First-principles data

Crystal  System  Functional  Remark  ΔEf w.r.t. 0.5 SrTiO3 + 0.5 BaZrO3 (both perovskite) [meV per formula unit]
superlattice of alternating (110) layers of perovskite SrTiO3 and BaZrO3  repeating sequence of 1 then 1 cation planes, unstressed cell  GGA-PBEsol  not checked against measurements  134.5